Formula, Symmetry, Functional, Mean Bader atomic volume of copper [Å3], Mean Bader atomic volume of indium [Å3], Mean Bader atomic volume of chlorine [Å3], Mean Bader atomic volume of oxygen [Å3]
Cu6InO8Cl, Fm-3m, r²SCAN, 10.4, 10.8, 28.1, 10.9